tetragonal Hf2Pb (space group I4/mmm, no. 139) / r²SCAN+SOC / calculated electronic band gap 0.0 eV
orthorhombic Sc2SnTe4 (space group Cmmm, no. 65) / LDA+SOC / calculated electronic band gap 0.0 eV
ferroelectric LiNbO3 (space group R3c, no. 161), under an applied pressure of 12 GPa / hybrid DFT (HSE06) / calculated electronic band gap 5.2 eV; vs experimental value: LiNbO3 (R3c): optical gap = 3.72 eV (single crystal, undoped)
tetragonal MgZn3Zr4Rh4 (space group I4mm, no. 107), uniaxial [001] strain of -2.4%, laterally clamped / MS0 / calculated electronic band gap 0.0 eV
trigonal CsKRb2Te2 (space group P-3m1, no. 164) / DD-RSH-CAM / calculated electronic band gap 3.0 eV
trigonal Co2SiGe2 (space group P-3m1, no. 164) / HSE12s+SOC / calculated electronic band gap 0.0 eV
Lu2PtAg (space group P4/mmm) / hybrid DFT (HSE06) / calculated electronic band gap 0.0 eV
rhombohedral RbIrS2 (space group R3m, no. 160), constrained to the CsIrS2 lattice / DFT (r2SCAN) / calculated electronic band gap 1.4 eV
tetragonal HfPtAuCu (space group I-4m2, no. 119) / DFT (LDA) / calculated electronic band gap 0.0 eV
In2Ga2SSe3 (space group Pm), -1% biaxial strain in the (001) plane / HSE06+D3(BJ) / calculated electronic band gap 1.6 eV
tetragonal LaTiCu2Ga (space group I-4m2, no. 119), constrained to the LaTiIr2Ga lattice / DFT (r2SCAN) / calculated electronic band gap 0.0 eV
orthorhombic Mg6GaAl (space group Amm2, no. 38) / hybrid DFT (HSE06) / calculated electronic band gap 0.0 eV
orthorhombic CoTeI (space group Pmmn, no. 59), under an applied pressure of 1 GPa / r²SCAN+rVV10 / calculated electronic band gap 0.0 eV
monoclinic Ba4SrAu2S7O (space group Cm, no. 8), (100) biaxial strain, ε∥ = +3%, ε⊥ = 0 / RS-DDH / calculated electronic band gap 1.5 eV
cubic FeNbF6 (space group Fm-3m, no. 225), +0.5% equibiaxial strain in (001) / DFT (LDA) / calculated electronic band gap 0.0 eV
Ba2HFI2 (space group P-4m2), on the lattice of Ba2HFBr2 / vdW-DF2 / calculated electronic band gap 3.7 eV
monoclinic IrCoSi2 (space group P2_1, no. 4) / mBEEF / calculated electronic band gap 0.0 eV
trirutile ZnTa2O6 / hybrid DFT (HSE06) / calculated electronic band gap 4.4 eV; vs experimental value: ZnTa2O6 (Pbcn): band gap = 4.36 eV
BaLaTe2 (space group R-3m), +2% biaxial strain in the (0001) plane / HSEsol+SOC / calculated electronic band gap 0.0 eV
orthorhombic CaS2 (space group Immm, no. 71) / WC / calculated electronic band gap 0.0 eV
ZrCu2In (space group Fm-3m) / DFT (LDA) / calculated electronic band gap 0.0 eV
tetragonal O (space group P4_2/mnm, no. 136), under an applied pressure of 1.5 GPa / HISS / calculated electronic band gap 4.7 eV
tetragonal GaAl2As3 (space group I-4m2, no. 119) / GW (G0W0@r²SCAN) / calculated electronic band gap 2.0 eV
AlB2-type ZrB2, shear strain of +2.25% between the [11-20] and [1-100] directions / HSE12+SOC / calculated electronic band gap 0.0 eV